Simulation summary

We ran DFT (r2SCAN) on Zr substituting for Nb in Nb3Sb [Pm-3n] (1 in 24) and found that its average DOS within approximately ±0.4 eV of the Fermi level is 0.756 states/eV per atom.
We ran r²SCAN+D3(BJ) on chlorine at the selenium position (Cl_{Se}) (site 4 of 4) in vanadium molybdenum niobium selenide VMo₂NbSe₈ [P6̄m2] (1 in 24) (remark: doubtful: a missing or small moment may come from starting with too little spin, or none) and found that its average DOS within approximately ±0.4 eV of the Fermi level is 0.260 states/eV per atom, its spin polarisation in the vicinity of the Fermi level is -1.67 % and its total spin moment per cell is 3.015 μB.
We ran hybrid DFT (HSE06) on intermetallic Mg₃Rh₂Zn₄ (001) [C2/m] (7.7 Å film) and found that its average DOS within approximately ±0.2 eV of the Fermi level is 0.325 states/eV per atom.
We ran DFT (r2SCAN) on gallium at the germanium position (GaGe) (6-fold site) in monoclinic CaGe₂O₅ (1 in 8) and found that its total spin moment per cell is 1 μB and its max. atomic spin moment ms is 0.295 μB.
We ran DFT (r2SCAN) on a neutral sulfur vacancy defect (VS) (site 3 of 3) in Pb₇S₅Se₂ [R3̄m] (42-atom cell) and found that its theoretical largest energy gap near the Fermi level is 0.411 eV and its theoretical HOMO-LUMO gap is 0.411 eV.
We ran SCAN+rVV10 on the (101̄1) face of aluminum boride AlB₂ [P6/mmm] (14.2 Å film) (remark: doubtful: it includes the strain energy of another functional's geometry) and found that its specific surface energy is 1.74 J m⁻².
When sodium at the tantalum position (NaTa) in B-Ta₂O₅ (1 in 8) is calculated with r²SCAN+D3(BJ)-ATM, the total spin moment per cell is 4 μB and the max. atomic spin moment ms is 1.260 μB.
When intermetallic AuAl (010) [Pnma] (3.5 Å film) is calculated with DFT-PBEsol, the specific surface energy is 1.22 J m⁻².
We ran rigid-ion Morse (force field) on Mg3NiO4 [Cmmm] and found that its average volume per atom is 9.4 Å³ per atom.
When Hf₆Sb₂As (101̄0) [P6̄2m] (6.5 Å film) is calculated with hybrid DFT (HSE06) (remark: doubtful: it includes the strain energy of another functional's geometry), the specific surface energy is 1.44 J m⁻².
When Ga substituting for Zn (6-fold site) in TaZn2 [P63/mmc] (12.5% Ga) is calculated with HSE12, the average DOS within approximately ±0.4 eV of the Fermi level is 0.265 states/eV per atom.
When intermetallic FePtPd₃Ni₃ [P4̄m2] is calculated with DFT (r2SCAN), the average DOS within approximately ±0.4 eV of the Fermi level is 0.923 states/eV per atom, the spin polarisation in the vicinity of the Fermi level is -65.61 % and the max. atomic spin moment ms is 3.436 μB.
We ran SOGGA on neutral antisite magnesium on the copper sublattice (MgCu) in intermetallic Mg₄AuCu [I422] (48-atom cell) and found that its average DOS within approximately ±0.4 eV of the Fermi level is 0.351 states/eV per atom.
When arsenic at the carbon position (AsC) in rhombohedral silver fulminate (AgNCO) (1 in 6) is calculated with hybrid DFT (HSE06), the theoretical largest energy gap near the Fermi level is 2.361 eV, the theoretical HOMO-LUMO gap is 2.361 eV, the total spin moment per cell is 1 μB and the max. atomic spin moment ms is 0.307 μB.
When LaPO4 (P6222) is measured, a = 7.1, c = 6.48 Å (hexagonal). When LaPO4 [P6222] is calculated with DFT (r2SCAN), the cell length a is 7.239 angstrom and the length of lattice vector c is 6.463 angstrom.
When intermetallic CoAu₈ (100) [I4/mmm] (4.3 Å film) is calculated with PET-OMat-S (machine-learned potential) (remark: not the ground state), the specific surface energy is 0.96 J m⁻².